First-principles data

PBEsol on HSE06 geometries predicts that Tc on Al's site in alpha-Al2O3 in R-3c (charge 0, spin 1, about C1 symmetry, nucleus: O with 3 Al at 1.83 to 1.98 Å and 1 Tc at 2.00 Å, 2.0 Å from the atom with the most spin) has a ¹⁷O Fermi contact term of 0.44 MHz, a ¹⁷O dipolar hyperfine coupling T (A∥ = a$_{iso}$ + 2T) of 3.34 MHz, a nuclear quadrupole coupling constant of ¹⁷O of 2.58 MHz and a net spin within the atom's Voronoi cell of 0.097 electrons. PBEsol on HSE06 geometries gives Ag on Ge's site in rutile GeO2 in P42/mnm (charge 0, spin 1/2, about D2h symmetry, nucleus: O with 2 Ge at 1.86 to 1.90 Å and 1 Ag at 1.97 Å, 1.97 Å from the atom with the most spin, mean of 4 alike) a ¹⁷O Fermi contact term of -16.3 MHz, a ¹⁷O dipolar hyperfine coupling T (A∥ = a$_{iso}$ + 2T) of -6.91 MHz, a nuclear quadrupole coupling constant of ¹⁷O of 9.89 MHz and a net spin within the atom's Voronoi cell of 0.038 electrons. r²SCAN on HSE06 geometries gives a Nb atom occupying a Zr lattice site adjacent to a Cl atom occupying an O lattice site in monoclinic zirconia in #14 (charge 0, spin 1, on the O site with 3 Zr at a mean 2.09 Å, about C1 symmetry, nucleus: O with 3 Zr at 2.15 to 2.24 Å and 1 Nb at 2.24 Å, 2.24 Å from the atom with the most spin) (remark: in a test radical the isotropic part was over 25% off the all-electron value) a ¹⁷O Fermi contact term of -1.28 MHz and a ¹⁷O dipolar hyperfine coupling T (A∥ = a$_{iso}$ + 2T) of 0.99 MHz. PBEsol on HSE06 geometries predicts that a Ti atom occupying a Hf lattice site in ferroelectric orthorhombic hafnium oxide (charge +2, spin 1, about C1 symmetry, nucleus: O with 1 Ti at 1.91 Å and 2 Hf at 2.23 to 2.54 Å, 2.78 Å from the atom with the most spin) (remark: a lower, rearranged state exists; the electron may be partly the host's own) has a ¹⁷O Fermi contact term of -15.7 MHz, a ¹⁷O dipolar hyperfine coupling T (A∥ = a$_{iso}$ + 2T) of -32.0 MHz, a nuclear quadrupole coupling constant of ¹⁷O of -5.81 MHz and a net spin within the atom's Voronoi cell of 0.426 electrons. r²SCAN on HSE06 geometries predicts that a N atom occupying an O lattice site adjacent to a Cu atom occupying a Zn lattice site in wurtzite zinc oxide in #186 (charge +3, spin 1/2, about Cs symmetry, nucleus: O with 1 N at 1.25 Å, 1.25 Å from the atom with the most spin) (remark: may be spin-contaminated; in a test radical the isotropic part was over 25% off the all-electron value) has a ¹⁷O Fermi contact term of -49.9 MHz and a ¹⁷O dipolar hyperfine coupling T (A∥ = a$_{iso}$ + 2T) of 31.8 MHz. r²SCAN on HSE06 geometries gives a Ca atom occupying a Sn lattice site in rutile tin dioxide in #136 (charge -1, spin 1/2, about Cs symmetry, nucleus: O with 2 Sn at 2.12 to 2.14 Å and 1 Ca at 2.37 Å, with the most spin) (remark: in a test radical the isotropic part was over 25% off the all-electron value) a ¹⁷O Fermi contact term of -85.1 MHz and a ¹⁷O dipolar hyperfine coupling T (A∥ = a$_{iso}$ + 2T) of -108 MHz. r²SCAN on HSE06 geometries gives H in an interstitial position adjacent to a La atom occupying a Hf lattice site in HfSiO$_4$ (hafnium silicate) in #141 (charge +1, spin 1/2, about C1 symmetry, nucleus: O with 1 Si at 1.60 Å, 1 Hf at 2.12 Å and 1 La at 2.40 Å, 2.41 Å from the atom with the most spin) (remark: the defect's images may have set the spin's place; in a test radical the isotropic part was over 25% off the all-electron value) a ¹⁷O Fermi contact term of -10.3 MHz and a ¹⁷O dipolar hyperfine coupling T (A∥ = a$_{iso}$ + 2T) of -17.2 MHz. HSE06 hybrid DFT gives a Fe atom occupying a La lattice site in hexagonal lanthanum oxide in #164 (charge 0, spin 5/2, about C3v symmetry, nucleus: O with 5 La at 2.41 to 2.82 Å, 3.53 Å from the atom with the most spin, mean of 3 alike) a ¹⁷O Fermi contact term of -0.06 MHz, a ¹⁷O dipolar hyperfine coupling T (A∥ = a$_{iso}$ + 2T) of -0.28 MHz, a nuclear quadrupole coupling constant of ¹⁷O of 1.41 MHz, an EFG asymmetry parameter η of 0.08, a net spin within the atom's Voronoi cell of 0.002 electrons and a p-projected spin magnetization within the atom's PAW sphere of 0.002 electrons. DD-PBE0 on HSE06 geometries predicts that Y on Ti's site in rutile TiO2 in P42/mnm (charge 0, spin 1/2, about C1 symmetry, nucleus: O with 3 Ti at 1.93 to 2.04 Å, 2.73 Å from the atom with the most spin) has a ¹⁷O Fermi contact term of -5.72 MHz, a ¹⁷O dipolar hyperfine coupling T (A∥ = a$_{iso}$ + 2T) of -6.51 MHz, a nuclear quadrupole coupling constant of ¹⁷O of 1.52 MHz and a net spin within the atom's Voronoi cell of 0.038 electrons. DD-PBE0 on HSE06 geometries gives a Pt atom occupying a Hf lattice site in HfZrO$_4$ (HZO) in #7 (polar orthorhombic phase, Hf and Zr in alternate (001) planes, charge -3, spin 1/2, about C1 symmetry, nucleus: O with 1 Hf at 1.99 Å, 1 Zr at 2.07 Å and 1 Pt at 2.26 Å, 2.26 Å from the atom with the most spin) (remark: this charge is never the stable one) a ¹⁷O Fermi contact term of -93.1 MHz, a ¹⁷O dipolar hyperfine coupling T (A∥ = a$_{iso}$ + 2T) of -21.4 MHz, a nuclear quadrupole coupling constant of ¹⁷O of -3.62 MHz and a net spin within the atom's Voronoi cell of 0.135 electrons. HSE06 hybrid DFT gives an Au atom occupying a Mg lattice site in rock-salt magnesium oxide (charge 0, spin 1/2, about D4h symmetry, nucleus: O with 5 Mg at 2.04 to 2.15 Å and 1 Au at 2.19 Å, 2.19 Å from the atom with the most spin, mean of 4 alike) a ¹⁷O Fermi contact term of -57.6 MHz, a ¹⁷O dipolar hyperfine coupling T (A∥ = a$_{iso}$ + 2T) of -20.0 MHz, a nuclear quadrupole coupling constant of ¹⁷O of -3.79 MHz, an EFG asymmetry parameter η of 0.02, a net spin within the atom's Voronoi cell of 0.115 electrons and a spin-up minus spin-down s occupation in the atom's PAW sphere of 0.007 electrons. r²SCAN on HSE06 geometries gives a Ta atom occupying a Ga lattice site in monoclinic gallium oxide (charge +1, spin 1/2, on the Ga site with 6 O at a mean 2.00 Å, about Cs symmetry, nucleus: O with 2 Ga at 1.85 to 1.97 Å and 1 Ta at 2.01 Å, 2.01 Å from the atom with the most spin, mean of 2 alike) (remark: sensitive to the k-mesh; in a test radical the isotropic part was over 25% off the all-electron value) a ¹⁷O Fermi contact term of -4.07 MHz and a ¹⁷O dipolar hyperfine coupling T (A∥ = a$_{iso}$ + 2T) of -3.76 MHz. PBEsol on HSE06 geometries gives a Zr vacancy adjacent to a F atom occupying an O lattice site in ZrSiO$_4$ (zirconium silicate) in #141 (charge 0, spin 1/2, about C1 symmetry, nucleus: O with 1 Si at 1.61 Å and 2 Zr at 2.15 to 2.28 Å, 2.72 Å from the atom with the most spin) (remark: this charge is never the stable one) a ¹⁷O Fermi contact term of -0.62 MHz, a ¹⁷O dipolar hyperfine coupling T (A∥ = a$_{iso}$ + 2T) of -6.90 MHz and a net spin within the atom's Voronoi cell of 0.041 electrons. DD-PBE0 on HSE06 geometries gives a Mo atom occupying a Ti lattice site in tetragonal strontium titanate in #140 (charge 0, spin 1, about C4h symmetry, nucleus: O with 1 Mo at 1.96 Å, 1 Ti at 1.97 Å and 2 Sr at 2.70 to 2.71 Å, 1.96 Å from the atom with the most spin, mean of 4 alike) (remark: some of the distortion may be the host's own) a ¹⁷O Fermi contact term of 1.66 MHz, a ¹⁷O dipolar hyperfine coupling T (A∥ = a$_{iso}$ + 2T) of -2.88 MHz, a nuclear quadrupole coupling constant of ¹⁷O of -1.18 MHz and a net spin within the atom's Voronoi cell of 0.040 electrons.